optB88-vdW//rev-vdW-DF2 predicts that the decomposition of adsorbed Ru(PF₃)₅ to adsorbed Ru(PF₃)₄ and PF₃ over the ruthenium (0001) surface with 1.9 preadsorbed PF₃ per square nanometer (supercell area of 1.59 nm²) (remark: the same calculation in rev-vdW-DF2 missed its lab check on clean surfaces' barriers; the saddle is mainly another motion than the bond's breaking; the clean surface's value is doubtful; further bonds break past the saddle) has a TS energy shift, covered minus clean surface, gas-referenced of -0.33 eV.
optB88-vdW//rev-vdW-DF2 predicts that the reaction CHCHCC* → CHCC* + CH* on Si/Ti-terminated Ti5Si3(0001) (remark: the same calculation in rev-vdW-DF2 missed its lab check; the program warned about an electronic state; a much lower path may exist) has an ETS − EIS, with the adsorbed reactant as initial state of 1.66 eV.
r2SCAN molecular dynamics predicts that a primary Sb recoil in AlSb (F4̄3m, no. 216) (24.8 eV PKA bonded to 4 Al, 144-atom supercell, 0 K, recoil along [-0.08 -1 -0.75], 33° from the direction to a bonded neighbor, impact parameter 0.7 Å relative to the Sb atom 4.3 Å ahead, single trajectory) has an E_pot(t = 75.66 fs) − E_pot(perfect crystal) of 11.34 eV, an E_pot(t = 116.01 fs) − E_pot(perfect crystal) of 15.50 eV, an E_pot(t = 173.01 fs) − E_pot(perfect crystal) of 17.73 eV, an E_pot(t = 255.8 fs) − E_pot(perfect crystal) of 18.74 eV, an E_pot(t = 382.16 fs) − E_pot(perfect crystal) of 15.53 eV and an E_pot(t = 575.26 fs) − E_pot(perfect crystal) of 13.35 eV.
rev-vdW-DF2 gives the reaction Ru(tmm)(CO)3* → Ru(CH2C(CH)CH2)(CO)3* + H* on Al/Ru-terminated RuAl(110) (tmm: trimethylenemethane) (remark: this method missed its lab check) a transition-state energy referenced to the vapour-phase reactant of -2.80 eV.
PBEsol on rescaled r2SCAN geometries gives a freestanding 1.86 nm (101) film of Al₃Ru₂ (I4/mmm, no. 139) (31 atomic layers, symmetric Al termination, as-cut d12 = 0.58 Å to the subsurface Al layer, T = 300 K, I ∥ [11̄1̄]) (remark: not checked against measurements) a Sharvin conductance per unit width of 6.50 G₀/nm, a ballistic conductance normalised to cross-sectional area of 0.271 ×10¹⁵ S/m², a specific ballistic conductance (G/A) divided by its bulk value of 0.816 and a relative conductivity σ/σ_bulk (constant-τ approximation, same τ for both) of 0.541.
r2SCAN+rVV10 predicts that the reaction SiH4 → SiH3* + H* (dissociative adsorption) on bare Ni(111) (0.83 nm² cell) (remark: this method missed its lab check on barriers; no saddle was found) has an activation energy from the start of the reaction path of 0.00 eV.
harmonic transition-state theory on r2SCAN+rVV10//rev-vdW-DF2 predicts that the reaction Al(hfac)Cl* → AlCl* + hfac* on Al/Cu-terminated θ-CuAl2(101) (hfac: hexafluoroacetylacetonate) (remark: the same calculation in rev-vdW-DF2 missed its lab check on barriers; the surface itself rearranges; the saddle has no imaginary mode on a rigid slab) has a log10 of the backward rate constant in site⁻¹ s⁻¹ at 300 °C and unit coverages of 6.8.
HSE06 gives interstitial Au (Auᵢ) in corundum-type Ga₂O₃ (remark: this charge state isn't settled) an Au–O nearest-neighbour bond length for charge +1 of 2.10 Å and an Au–O nearest-neighbour bond length for charge -1 of 2.29 Å.